amorphous ternary oxide containing indium and gallium in a mole ratio of 1 to 2, O atom (bonded to 3 Ga; 3.86 Å from the defect) at an O vacancy (charge +2; the missing O was bonded to 1 In and 2 Ga; nearest metals Ga at 2.4 Å, In at 2.5 Å, Ga at 2.5 Å, In at 3.1 Å and Ga at 3.6 Å)
functional: HSE06 on r²SCAN geometries
remark: such values missed their lab check; a learned potential made the glass; includes a lasting rearrangement of the glass
C_Q(¹⁷O): 5.93 MHz

SiO2(101) (α-cristobalite, 4.9 single silanols/nm²), gain peak (mostly the symmetric C-H stretch of CH3 bonded to C) in the infrared difference spectrum (after less before, reacting groups only, field normal to the surface, 20 cm-1 line width) of the step O-H* + Hf(OiPr)4 → O-Hf(OiPr)3* + iPrOH, 1.6 nm² cell
functional: r²SCAN+rVV10
remark: not checked against measurements; the product may have lower forms
height-matched single-line IR intensity gained per simulation cell: 22 km/mol

H_i in a-In-W-Zn-O (In:W:Zn = 3:1:2), mean over samples
functional: DD-PBE0 + transition-state theory with r²SCAN prefactors
remark: a learned potential made the glass; the activation energy is too high, to judge by measurements on In-Ga-Zn oxides
common logarithm of the defect's diffusion coefficient in cm² s⁻¹, charge state +1, 100 °C: -17.8
common logarithm of the defect's diffusion coefficient in cm² s⁻¹, charge state +1, 200 °C: -14.4
common logarithm of the defect's diffusion coefficient in cm² s⁻¹, charge state +1, 300 °C: -12.2
common logarithm of the defect's diffusion coefficient in cm² s⁻¹, charge state +1, 400 °C: -10.6

Ni/InP(110) (single adatom, bare surface)
functional: rev-vdW-DF2
remark: the same calculation in r2SCAN+rVV10 missed its lab check on metal adatoms; the adatom is metastable, as it's lower once it enters or rearranges the surface; it lies within the top layers, so is no ordinary adatom; the program warned about an electronic state
adatom binding energy relative to the free atom (negative = bound): -3.911 eV